First-principles data

Y$_2$O$_3$ with an amorphous structure, one Ar atom, transition-state structure in one cell's limiting constriction, whose centre lies 1.89 Å from the nearest atom of the undistorted network, shortest contact 2.43 Å from guest Ar to host O
functional: r2SCAN+rVV10
remark: a learned potential made the glass; bonds of the glass change; the gas only turns or shifts at the saddle; the barrier is only a lower bound for its path; a lower path may be missing
argon partial charge from Bader analysis: -0.07 e
maximum displacement d$_{max}$ of any glass atom: 0.85 Å
deformation energy of the glass: 1.80 eV
host distortion energy retained after the gas is removed: 0.06 eV